[HSE06] Br2 H1 K1 (I4/mcm, #140): theoretical largest spacing between adjacent energy levels near the Fermi level = 5.534 eV, theoretical HOMO-LUMO gap = 5.534 eV
[GFN1-xTB (tight binding)] Nb1 Se6 W2 (Cm, #8): V/N = 18 A^3/atom
[WC] TiPd6In (P4/mmm): electronic density of states near the Fermi level (within about 0.4 eV) = 0.509 states/eV per atom
[r2SCAN+D3(BJ)] WMoSe2Te2 (Pmm2): theoretical largest spacing between adjacent energy levels near the Fermi level = 0.849 eV, theoretical HOMO-LUMO gap = 0.849 eV
[r2SCAN] La1 P2 Ru2 (101) (I4/mmm, #139), 7.5 Å slab (remark: doubtful: it includes the strain energy of another functional's geometry): surface formation energy = 1.6 J m-2
[HSE06] Ag1 Au1 Cu1 Mg3 Y3 (P3, #143), neutral point defect B_i, 27-atom cell, chemical potentials of the pure elements (remark: doubtful: it includes the strain energy of another functional's geometry): energy of formation = 1.1 eV
[r2SCAN] Au1 Cu4 Er1 (F-43m, #216), point defect Zn_Cu, dopant: Zn, 25%: electronic density of states near the Fermi level (within about 0.4 eV) = 0.684 states/eV per atom, spin polarization near the Fermi level = -43.05 %, total spin moment m_s of the cell = 2.95 μB, largest atomic spin magnetic moment = 2.926 μB
[r2SCAN] Pb3 Se4 Sn1 (100) (I4/mmm, #139), 6.1 Å slab: EA = 2.9 eV
[r2SCAN] Al6 Ir1 Ni3 Pt2 (P4mm, #99), neutral point defect Ir_Ni (next to 8 Al), 48-atom cell, chemical potentials of the pure elements: energy of formation = -0.7 eV
[DD-RSH-CAM+SOC] tetragonal perovskite potassium niobate: theoretical largest spacing between adjacent energy levels near the Fermi level = 3.846 eV, theoretical HOMO-LUMO gap = 3.846 eV
[MS1] CoGaGe, (110) film, about 10 Å thick (on the ordered crystal's own axes), with Ni for the outermost Co: workfunction = 4.7 eV
[r2SCAN+D3(BJ)-ATM] Mg2OS (Pmmn), Po substituting for S, 1 in 8: substitution energy = 3.3 eV
[BEEF-vdW] Mn2 Se3 V1 (Pm, #6), neutral point defect Mn_i, 24 atoms per supercell (remark: doubtful: the moment doesn't fit the electron count, so bands are partly filled on this k-mesh): total spin moment m_s of the cell = 2.661 μB, largest atomic spin magnetic moment = 3.750 μB
[HSE06] Cs2KIrF6 (Fm-3m), (110) surface, 9.6 Å film: surface formation energy = 0.4 J m-2
[r2SCAN+rVV10] zinc metagermanate (ZnGeO3) (Pnma, #62), point defect Cu_Ge, on 1 of 8 sublattice sites: total spin moment m_s of the cell = 1 μB, largest atomic spin magnetic moment = 0.554 μB
[LDA] SrZn2P2 (I4/mmm), Al substituting for Zn, 1 in 10 (remark: doubtful: it includes the strain energy of another functional's geometry): substitution energy = 0.0 eV
[r2SCAN] Cl6 Mn1 Na2 Pb1 (R3, #146): theoretical largest spacing between adjacent energy levels near the Fermi level = 3.298 eV, theoretical HOMO-LUMO gap = 3.298 eV
[r2SCAN+rVV10] CrI3 (P-31m), neutral Cr vacancy, 24-atom cell, Cr-rich: energy of formation = 4.3 eV
[HSE06] C1 Ge1 Si1 Sn1 (I2_12_12_1, #24), point defect Sb_Sn, on 1 of 8 sublattice sites: theoretical largest spacing between adjacent energy levels near the Fermi level = 0.728 eV, theoretical HOMO-LUMO gap = 0.000 eV
[BEEF-vdW] Cu1 Sc3 Si2 Zn3 (10-10) (P-62m, #189), 22.1 Å slab: electronic density of states near the Fermi level (within about 0.2 eV) = 0.405 states/eV per atom
[PBEsol] Al4 Ga5 In1 P6 Sb4 (Cm, #8): heat of formation = -0.2 eV per atom
[PBEsol] Cr1 Mn2 Si1 (Fm-3m, #225): V/N = 11 A^3/atom
[HISS] ordered K2.5Li0.5Sb (10-10) (R-3m, #166), 5.1 Å slab: ionization potential = 2.1 eV
[r2SCAN] Zr5Se4 (I4/m): heat of formation = -1.3 eV per atom
[PET-OMat-S (machine-learned potential)] Bi2 Pt1 Se1 (R-3m, #166), point defect Cl_Se, on 1 of 7 sublattice sites: substitution energy = -1.1 eV
[LAK] Al2 O6 W1 (P-31m, #162), neutral point defect V_Al, 27 atoms per supercell: total spin moment m_s of the cell = 3 μB, largest atomic spin magnetic moment = 0.464 μB
[HSE06] In8 S3 Se3 Te2, neutral point defect In_Se (site 2 of 3) in a sheet, 32 atoms per supercell (remark: doubtful: the run may have ended in a false, metastable or unconverged electronic or spin state): theoretical largest spacing between adjacent energy levels near the Fermi level = 0.520 eV, total spin moment m_s of the cell = 0.000 μB, largest atomic spin magnetic moment = 0.000 μB
[HSE06] NiAu5In4 (C2/m), (110) surface, 11.8 Å film: workfunction = 4.2 eV
[r2SCAN+D4] Cs1 Cu2 K3 P2 (Pm, #6), neutral point defect V_Cs, 32-atom cell, chemical potentials of the pure elements (remark: doubtful: it includes the strain energy of another functional's geometry): energy of formation = 0.9 eV
[HSE12s] S1 Se5 Sn2 Zr1 (Cm, #8), 2D sheet, 2L (remark: doubtful): EA = 5.5 eV
[HSE06] Al5S8 (F-43m), (001) surface, 9.8 Å film: workfunction = 6.3 eV
[HSE06] Ca1 Cu2 Sr2 (P4/mbm, #127), point defect La_Ca, on 1 of 6 sublattice sites: substitution energy = 0.2 eV